First-principles data

formula; symmetry; method; remark; result
Ca8SeSTe6; Pmm2; r2SCAN+D3(BJ); -; direction-averaged hole mass m_h (harmonic mean) 0.404 m₀
Sr2KTl3O4; Cm; HSE06+D3(BJ); doubtful; direction-averaged hole mass m_h (harmonic mean) 0.865 m₀
K3Sc3TeSe5; Cm; HSE06; -; "direction-averaged hole mass m_h (harmonic mean) 0.388 m₀; isotropic shear modulus μ (Hill approximation) 25.87 GPa; polycrystalline Young's modulus (Hill) 64.02 GPa; largest normal-mode wavenumber at the simulation cell's Brillouin-zone center 278.9 cm⁻¹; mixing enthalpy with respect to R-3m KScSe2 and R-3m KScTe2 10.79 meV/atom; Poisson's ratio (Hill) 0.238"
RbAgSi2; P4/mmm; TASK; -; direction-averaged hole mass m_h (harmonic mean) 0.706 m₀
Mg2Cd4S5Se; Pmm2; PBEsol; -; direction-averaged hole mass m_h (harmonic mean) 0.455 m₀
RhClIBr; C2; r2SCAN+D3(BJ); -; "direction-averaged hole mass m_h (harmonic mean) 2.614 m₀; largest normal-mode wavenumber at the simulation cell's Brillouin-zone center 290.8 cm⁻¹; mixing enthalpy with respect to C2/m RhClI2 and C2/m RhClBr2 6.121 meV/atom"
Ra2YPO6; Fm-3m; LDA; doubtful; direction-averaged hole mass m_h (harmonic mean) 2.248 m₀
InAl3PSb3; Pmm2; r2SCAN+rVV10; -; direction-averaged hole mass m_h (harmonic mean) 0.192 m₀
ScSb3STe5; Pm; LDA; -; direction-averaged hole mass m_h (harmonic mean) 0.225 m₀
MgY4Se7; Cm; vdW-DF-cx; -; direction-averaged hole mass m_h (harmonic mean) 0.509 m₀
GaAl2As3; C222; PBEsol; -; "direction-averaged hole mass m_h (harmonic mean) 0.182 m₀; isotropic shear modulus μ (Hill approximation) 40.45 GPa; polycrystalline Young's modulus (Hill) 102.0 GPa; Poisson's ratio (Hill) 0.261; Vickers hardness predicted by an empirical model 6.108 GPa"
In2GaAl2N5; Cm; r2SCAN; doubtful; direction-averaged hole mass m_h (harmonic mean) 0.467 m₀